Simulation summary

We ran r²SCAN-D4//ωB97X-D3(BJ) on the gas-phase dissociative electron attachment e⁻ + GaMe2(NH2) → GaMe2⁻ + NH2 (remark: not checked against measurements) and found that its thermochemical threshold at 0 K is 2.89 eV.

We ran r²SCAN+rVV10//rev-vdW-DF2 on the reaction Cu(dmap)2* → Cu(CH3N(CH3)CH2CH(CH2)O)(dmap)* + H* on Al-terminated θ-CuAl2(001) precovered with 15.9 Al per nm² (1.83 nm² cell, dmap: 1-dimethylamino-2-propoxide) (remark: the same calculation in rev-vdW-DF2 missed its lab check on clean surfaces' barriers; the surface itself rearranges; only an estimate, as no saddle converged) and found that its saddle-point energy with respect to the gaseous reactant is -2.37 eV and its ΔE_a,app (covered − clean), with gas-phase reference states is 0.73 eV.

When the reaction (MeCp)* → cyclo[C(CH2)CHCHCHCH]* + H* on Ir(111) is calculated with optB88-vdW//rev-vdW-DF2 (remark: not checked against measurements), the ΔE of reaction with adsorbates at infinite separation is -0.43 eV.

We ran r²SCAN-D4/SMD//B3LYP-D4 with no outer waters on the aqueous conversion of [Hf(C2O4)2(H2O)4] (square antiprismatic, singlet, ligand bound by 4 carboxyl O) to [Hf(C2O4)2(H2O)3] (capped trigonal prismatic, singlet, ligand bound by 4 carboxyl O) (balanced by liquid water; ligand, in any protonation state: oxalate) (remark: not checked against measurements) and found that its standard free energy change ΔG° at 25 °C is 7.5 kJ/mol.